DFT results

PBEsol run on CsCoS₂ [Immm] finished: magnetic moment = 0.1 μB per atom
optB88-vdW run on MnRh₂Cd₄ [P4/mmm], keeping the MnRh₂Ga₄ lattice finished: magnetic moment = 0.0 μB per atom
HSE06 run on LiCrO₂ [C2/m], biaxially strained by +1.5% in the (001) plane finished: magnetic moment = 0.0 μB per atom
OFR2 run on Co₅Fe [Cmmm] finished: magnetic moment = 1.9 μB per atom
r²SCAN run on alpha-TeVO₄ finished: magnetic moment = 0.2 μB per atom
LDA run on Y₂RuCo₃ [R-3m] finished: magnetic moment = 0.0 μB per atom
HSE06 run on Sb4MnSe8 [R-3m], +0.8% biaxial strain in the (0001) plane (remark: doubtful: the run may have ended in a false, metastable or unconverged electronic or spin state) finished: magnetic moment = 0.3 μB per atom
PBEsol run on Fe₂Pd₂Ni₅ [C2/m], biaxially strained by -1.5% in the (010) plane finished: magnetic moment = 1.1 μB per atom
PBEsol run on Mn₂O₃ [Ia-3] finished: magnetic moment = 1.6 μB per atom
vdW-DF-cx+U run on CuMoO₄-III finished: magnetic moment = 0.2 μB per atom
PBEsol run on V6AlGa [P-4m2], -0.5% biaxial strain in the (001) plane finished: magnetic moment = 0.1 μB per atom
HSE06 run on C₆H₂₃N₃NiO₇Se [P-1], keeping the C₆H₂₃N₃NiO₇S lattice finished: magnetic moment = 0.0 μB per atom
LDA run on RuCo₃Ni₂ [Amm2] finished: magnetic moment = 0.8 μB per atom
GAM run on Mn3Fe3Pt2Ni2 [P4mm], at 1.5 GPa finished: magnetic moment = 2.2 μB per atom
PBEsol run on Mn3Fe3Pt2Ni4 [P2/m] finished: magnetic moment = 1.8 μB per atom
HSE06 run on CrPSiO [Pmc2₁] (remark: not the ground state) finished: magnetic moment = 1.2 μB per atom
B1WC run on BaMnOsO₆ [P312], parallel (FM) spin order finished: magnetic moment = 0.3 μB per atom
LDA run on MnFeSe2 [P-4m2], +3% uniaxial strain along [001], other dimensions held finished: magnetic moment = 0.8 μB per atom
PBEsol run on Mn₄CuAgGa₂ [Pm], keeping the V₄CuAgGa₂ lattice (remark: doubtful) finished: magnetic moment = 0.4 μB per atom
PBEsol run on K₂Li₂MoO₄ [C2/m] finished: magnetic moment = 0.2 μB per atom
r²SCAN run on LaCr2SiGeC [P4mm] finished: magnetic moment = 0.6 μB per atom
r²SCAN run on Fe₁₀MnCo [P-1] (remark: doubtful: the run may have ended in a false, metastable or unconverged electronic or spin state) finished: magnetic moment = 2.3 μB per atom
r2SCAN+SOC run on GdGa₂Sb [P4/mmm] finished: magnetic moment = 1.8 μB per atom
PBEsol run on MnFe₃Ge₄ [R3] finished: magnetic moment = 0.6 μB per atom
LDA+U run on Ba₂UMnS₆ [Fm-3m], uniaxial [110] strain of +1.5%, laterally clamped finished: magnetic moment = 0.5 μB per atom
BLYP run on MoO₂ [Pa-3] finished: magnetic moment = 0.6 μB per atom
TASK run on Cr3Ge [Fm-3m], +1% biaxial strain in the (111) plane finished: magnetic moment = 0.7 μB per atom
r²SCAN run on ordered Zr₀.₅Ti₀.₅Co [P4/mmm], ordering with P4/mmm symmetry, 67% of pairs unlike finished: magnetic moment = 0.5 μB per atom
PBEsol+SOC run on LaCuSb₂O₇Cl [P4/mmm], 12 GPa finished: magnetic moment = 0.1 μB per atom
HSE06 run on Pt₃Ni₄Cu [I4/mmm], 5 GPa finished: magnetic moment = 0.5 μB per atom
r²SCAN run on La₂Fe₁₇ [R-3m], biaxially strained by -1% in the (0001) plane finished: magnetic moment = 2.2 μB per atom
rev-vdW-DF2 run on MnTe2 [Cmce], -1.6% biaxial strain in the (001) plane finished: magnetic moment = 0.9 μB per atom